Computed values

Co2TbSi2 in I4/mmm, (001)-oriented surface by PET-MAD, on a structure that it relaxed and DFT didn't -> adsorption energy of C by a learned potential, which relaxed the structure 1.74 eV, adsorption energy of CH3 by a learned potential, which relaxed the structure -0.34 eV, adsorption energy of C less that of CH3 by a learned potential, which relaxed the structure 2.07 eV
Sc2Ir3Si in P63/mmc, (10-12) surface by PET-MAD, on a structure that it relaxed and DFT didn't -> adsorption energy of C by a learned potential, which relaxed the structure 1.55 eV
Ni2HfSi3 in I4/mmm, (001)-oriented surface by learned potential, on a structure that it relaxed and DFT didn't -> adsorption energy of C by a learned potential, which relaxed the structure 2.35 eV, adsorption energy of O by a learned potential, which relaxed the structure -0.47 eV, adsorption energy of C less that of O by a learned potential, which relaxed the structure 2.82 eV
MgIrGa in Pnma, (100) surface by learned potential, on a structure that it relaxed and DFT didn't -> adsorption energy of C by a learned potential, which relaxed the structure 2.48 eV, adsorption energy of O by a learned potential, which relaxed the structure 0.27 eV, adsorption energy of C less that of O by a learned potential, which relaxed the structure 2.21 eV
RhNd2Ge6 in Amm2, (001)-oriented surface by PET-MAD, on a structure that it relaxed and DFT didn't -> adsorption energy of C by a learned potential, which relaxed the structure 2.39 eV
SnPtPd4P in P4/mmm, (112)-oriented surface by learned potential, on a structure that it relaxed and DFT didn't -> adsorption energy of C by a learned potential, which relaxed the structure 3.32 eV, adsorption energy of CH3 by a learned potential, which relaxed the structure 0.47 eV, adsorption energy of C less that of CH3 by a learned potential, which relaxed the structure 2.85 eV
GaIr3Sc2 in P6_3/mmc, (0001)-oriented surface by PET-MAD, on a structure that it relaxed and DFT didn't -> adsorption energy of C by a learned potential, which relaxed the structure 1.60 eV
TaZrC2 in R-3m, (10-14)-oriented surface by PET-MAD, on a structure that it relaxed and DFT didn't -> adsorption energy of C by a learned potential, which relaxed the structure 2.68 eV
NiHoSb in F-43m, (100)-oriented surface by learned potential, on a structure that it relaxed and DFT didn't -> adsorption energy of C by a learned potential, which relaxed the structure 3.65 eV, adsorption energy of CH3 by a learned potential, which relaxed the structure 0.25 eV, adsorption energy of C less that of CH3 by a learned potential, which relaxed the structure 3.39 eV
LaIrZnGe2 in P4/nmm, (101) surface by learned potential, on a structure that it relaxed and DFT didn't -> adsorption energy of C by a learned potential, which relaxed the structure 2.56 eV, adsorption energy of CH3 by a learned potential, which relaxed the structure 0.50 eV, adsorption energy of C less that of CH3 by a learned potential, which relaxed the structure 2.05 eV
Rh2NdGe2 in I4/mmm, (001)-oriented surface by PET-MAD, on a structure that it relaxed and DFT didn't -> adsorption energy of C by a learned potential, which relaxed the structure 4.07 eV, adsorption energy of CH3 by a learned potential, which relaxed the structure 0.46 eV, adsorption energy of C less that of CH3 by a learned potential, which relaxed the structure 3.61 eV
Pt2Y in P6_3/mmc, (10-12)-oriented surface by PET-MAD, on a structure that it relaxed and DFT didn't -> adsorption energy of C by a learned potential, which relaxed the structure 2.65 eV
SnPbPt2 in P-6m2, (10-10)-oriented surface by learned potential, on a structure that it relaxed and DFT didn't -> adsorption energy of C by a learned potential, which relaxed the structure 4.01 eV, adsorption energy of CH3 by a learned potential, which relaxed the structure 0.54 eV, adsorption energy of C less that of CH3 by a learned potential, which relaxed the structure 3.48 eV
Ni2Al2Si in P-3m1, (01-11) surface by learned potential, on a structure that it relaxed and DFT didn't -> adsorption energy of C by a learned potential, which relaxed the structure 2.91 eV, adsorption energy of O by a learned potential, which relaxed the structure -0.39 eV, adsorption energy of C less that of O by a learned potential, which relaxed the structure 3.30 eV
Au2PdSm in Pmmn, (001)-oriented surface by learned potential, on a structure that it relaxed and DFT didn't -> adsorption energy of C by a learned potential, which relaxed the structure 4.52 eV, adsorption energy of CH3 by a learned potential, which relaxed the structure 1.13 eV, adsorption energy of C less that of CH3 by a learned potential, which relaxed the structure 3.39 eV
BiNi3Sb2Te in P3m1, (0001)-oriented surface by learned potential, on a structure that it relaxed and DFT didn't -> adsorption energy of C by a learned potential, which relaxed the structure 4.37 eV, adsorption energy of CH3 by a learned potential, which relaxed the structure 1.21 eV, adsorption energy of C less that of CH3 by a learned potential, which relaxed the structure 3.16 eV
NiNd2Ge3 in Imm2, (101)-oriented surface by PET-MAD, on a structure that it relaxed and DFT didn't -> adsorption energy of C by a learned potential, which relaxed the structure 2.39 eV
LaRhIn2 in Cmcm, (112) surface by learned potential, on a structure that it relaxed and DFT didn't -> adsorption energy of C by a learned potential, which relaxed the structure 3.17 eV, adsorption energy of CH3 by a learned potential, which relaxed the structure 0.54 eV, adsorption energy of C less that of CH3 by a learned potential, which relaxed the structure 2.63 eV
InNi4Tb in F-43m, (100)-oriented surface by PET-MAD, on a structure that it relaxed and DFT didn't -> adsorption energy of C by a learned potential, which relaxed the structure 1.87 eV, adsorption energy of O by a learned potential, which relaxed the structure -0.88 eV, adsorption energy of C less that of O by a learned potential, which relaxed the structure 2.75 eV
BiSnPt2 in P-6m2, (10-10)-oriented surface by PET-MAD, on a structure that it relaxed and DFT didn't -> adsorption energy of C by a learned potential, which relaxed the structure 3.90 eV, adsorption energy of CH3 by a learned potential, which relaxed the structure 0.46 eV, adsorption energy of C less that of CH3 by a learned potential, which relaxed the structure 3.44 eV
AgIrLaGe2 in P4/nmm, (101)-oriented surface by learned potential, on a structure that it relaxed and DFT didn't -> adsorption energy of C by a learned potential, which relaxed the structure 2.50 eV, adsorption energy of CH3 by a learned potential, which relaxed the structure 0.47 eV, adsorption energy of C less that of CH3 by a learned potential, which relaxed the structure 2.03 eV